At the r2SCAN molecular dynamics level, the P knock-on in cubic indium phosphide (#216) (struck atom bonded to 4 In, 17.2 eV transferred, single event, 144 atoms per cell, 0 K, initial momentum ~3° off [110] and 33° off the direction to a bonded atom, P lying 4.2 Å downrange at a lateral offset of 0.2 Å) shows an E$_{kin}$ of the PKA at 4.38 fs of 16.06 eV, an E$_{kin}$ of the PKA at 5.5 fs of 15.35 eV, an E$_{kin}$ of the PKA at 7.84 fs of 13.36 eV, an E$_{kin}$ of the PKA at 11.73 fs of 9.72 eV, an E$_{kin}$ of the PKA at 17.72 fs of 9.38 eV and an E$_{kin}$ of the PKA at 26.26 fs of 9.86 eV.